DFT results

| compound | symmetry | method | mass per unit volume [g/cm3] | energy relative to competing phases [meV per atom] | N(E$_F$) [per eV per atom] |
|---|---|---|---|---|---|
| orthorhombic Tb-Ni-Cd compound Tb$_2$Ni$_2$Cd | Cmmm, No. 65 | DFT-r2SCAN | 9.01 | -27 | 0.64 |